DFT results

Crystal & Symmetry & Functional & Result \\
\hline
Ag₂Cr₃NbS₈ & #5 & DFT-r2SCAN & distance between the nearest niobium and sulfur atoms 2.37 Å; distance between the nearest chromium and sulfur atoms 2.40 Å; distance between the nearest silver and sulfur atoms 2.44 Å \\
Cu2Zn & I41/amd & DFT-r2SCAN & distance between the nearest copper and zinc atoms 2.54 Å; shortest Cu–Cu distance 2.56 Å \\
SrMgCu₂Ge₂ & #164 & DFT-r2SCAN & distance between the nearest copper and germanium atoms 2.47 Å; distance between the nearest magnesium and copper atoms 2.73 Å; distance between the nearest strontium and germanium atoms 3.24 Å \\
ZrIr5P & P4/mmm & DFT-r2SCAN & distance between the nearest iridium and phosphorus atoms 2.41 Å; distance between the nearest zirconium and iridium atoms 2.80 Å \\
C₁₄H₁₀O₅ & #15 & r2SCAN+rVV10 & distance between the nearest hydrogen and oxygen atoms 1.02 Å; distance between the nearest carbon and hydrogen atoms 1.08 Å; distance between the nearest carbon and oxygen atoms 1.24 Å; shortest C–C distance 1.38 Å \\
SrSnN & P4/nmm & DFT-r2SCAN & distance between the nearest tin and nitrogen atoms 2.05 Å; distance between the nearest strontium and nitrogen atoms 2.50 Å \\
BaPrAlSe₄ & #11 & r2SCAN+rVV10 & distance between the nearest aluminum and selenium atoms 2.35 Å; distance between the nearest praseodymium and selenium atoms 2.99 Å; distance between the nearest barium and selenium atoms 3.18 Å \\
Rb2PbHgF6 & Fm-3m & DFT-r2SCAN & distance between the nearest mercury and fluorine atoms 2.28 Å; distance between the nearest lead and fluorine atoms 2.38 Å; distance between the nearest rubidium and fluorine atoms 3.30 Å \\
CaHfTiIr₂ & #119 & DFT-r2SCAN & shortest Ir–Ir distance 2.59 Å; distance between the nearest hafnium and iridium atoms 2.61 Å; distance between the nearest titanium and iridium atoms 2.61 Å; distance between the nearest calcium and iridium atoms 3.33 Å \\
C₂₂H₂₂Ag₂N₈O₆S₂ & #2 & r2SCAN+rVV10 & distance between the nearest nitrogen and hydrogen atoms 1.02 Å; distance between the nearest carbon and hydrogen atoms 1.07 Å; distance between the nearest carbon and nitrogen atoms 1.33 Å; shortest C–C distance 1.37 Å; distance between the nearest oxygen and sulfur atoms 1.46 Å; distance between the nearest silver and nitrogen atoms 2.10 Å \\
Tl₂ScInBr₆ & #148 & r2SCAN+rVV10 & distance between the nearest scandium and bromine atoms 2.64 Å; distance between the nearest indium and bromine atoms 3.18 Å; distance between the nearest thallium and bromine atoms 3.33 Å \\
Ca₁₂PdZn₆ & #204 & DFT-r2SCAN & shortest Zn–Zn distance 2.51 Å; distance between the nearest calcium and zinc atoms 2.98 Å; distance between the nearest calcium and palladium atoms 3.56 Å \\
Rb2GaNpCl6 & P-1 & r2SCAN+rVV10 & distance between the nearest neptunium and chlorine atoms 2.72 Å; distance between the nearest gallium and chlorine atoms 2.91 Å; distance between the nearest rubidium and chlorine atoms 3.29 Å \\
Ba₂GdCmO₆ & #225 & DFT-r2SCAN & closest curium–oxygen separation 2.14 Å; distance between the nearest gadolinium and oxygen atoms 2.23 Å; distance between the nearest barium and oxygen atoms 3.10 Å \\
RbMgCoCl₅ & #15 & r2SCAN+U+rVV10 & distance between the nearest cobalt and chlorine atoms 2.28 Å; distance between the nearest magnesium and chlorine atoms 2.39 Å; distance between the nearest rubidium and chlorine atoms 3.17 Å \\
BaHfRuO₆ & #149 & DFT-r2SCAN & distance between the nearest ruthenium and oxygen atoms 1.92 Å; distance between the nearest hafnium and oxygen atoms 2.07 Å; distance between the nearest barium and oxygen atoms 2.71 Å \\
K₄HoAc₃S₈ & #166 & r2SCAN+rVV10 & distance between the nearest holmium and sulfur atoms 2.80 Å; distance between the nearest actinium and sulfur atoms 2.97 Å; distance between the nearest potassium and sulfur atoms 3.21 Å \\
ZrNi₂Pt & #63 & DFT-r2SCAN & distance between the nearest nickel and platinum atoms 2.57 Å; distance between the nearest zirconium and nickel atoms 2.65 Å \\
Sc₄HfIr₅ & #123 & DFT-r2SCAN & distance between the nearest scandium and iridium atoms 2.76 Å; distance between the nearest hafnium and iridium atoms 2.79 Å \\
La₄BiNSe₂ & #63 & r2SCAN+rVV10 & distance between the nearest lanthanum and nitrogen atoms 2.29 Å; distance between the nearest lanthanum and selenium atoms 3.02 Å; distance between the nearest lanthanum and bismuth atoms 3.37 Å \\
Ta₈CN₇ & #225 & DFT-r2SCAN & distance between the nearest tantalum and carbon atoms 2.14 Å; distance between the nearest tantalum and nitrogen atoms 2.20 Å \\
Ra3Ta2VO9 & P-3m1 & r2SCAN+U & distance between the nearest tantalum and oxygen atoms 1.94 Å; distance between the nearest vanadium and oxygen atoms 2.18 Å; distance between the nearest radium and oxygen atoms 2.92 Å \\
SrMnRhO₆ & #149 & DFT-r2SCAN & distance between the nearest manganese and oxygen atoms 1.87 Å; distance between the nearest rhodium and oxygen atoms 1.92 Å; distance between the nearest strontium and oxygen atoms 2.51 Å \\
Y₂ZrIn & #123 & DFT-r2SCAN & distance between the nearest yttrium and indium atoms 3.35 Å; distance between the nearest yttrium and zirconium atoms 3.35 Å \\
Ba3Ag4In7 & C2/m & DFT-r2SCAN & distance between the nearest silver and indium atoms 2.83 Å; distance between the nearest barium and silver atoms 3.43 Å \\
Pd₂AuGa₄ & #12 & DFT-r2SCAN & distance between the nearest palladium and gallium atoms 2.53 Å; distance between the nearest gold and gallium atoms 2.67 Å \\
Sc6As5P & C2/m & DFT-r2SCAN & distance between the nearest scandium and phosphorus atoms 2.69 Å; distance between the nearest scandium and arsenic atoms 2.72 Å \\
C₆H₄Cl₂N₂Ni & #62 & r2SCAN+rVV10 & distance between the nearest carbon and hydrogen atoms 1.08 Å; distance between the nearest carbon and nitrogen atoms 1.16 Å; shortest C–C distance 1.38 Å; distance between the nearest nickel and nitrogen atoms 2.03 Å; distance between the nearest nickel and chlorine atoms 2.36 Å \\
Cs₂CeHo₂Se₆ & #12 & r2SCAN+rVV10 & distance between the nearest holmium and selenium atoms 2.85 Å; distance between the nearest cerium and selenium atoms 2.86 Å; distance between the nearest cesium and selenium atoms 3.58 Å \\
NiCu₅ & #12 & DFT-r2SCAN & shortest Cu–Cu distance 2.50 Å; distance between the nearest nickel and copper atoms 2.51 Å \\
Sc₃MgRu₄ & #166 & DFT-r2SCAN & distance between the nearest scandium and ruthenium atoms 2.69 Å; distance between the nearest magnesium and ruthenium atoms 2.74 Å \\
TlSH & #63 & DFT-r2SCAN & distance between the nearest hydrogen and sulfur atoms 1.35 Å; distance between the nearest thallium and sulfur atoms 3.29 Å \\